* rhombohedral Zn4Sc2MgCa(10-10) [R-3m], 6.8 Å thick film: HSE06 electron work function 3.4 eV
* monoclinic Cd2CaSrP3 [Cm]: PET-OMAD-S (machine-learned potential) transverse acoustic velocity vT in polycrystalline form 2.718 km/s, Debye temperature derived from elastic moduli 317.6 K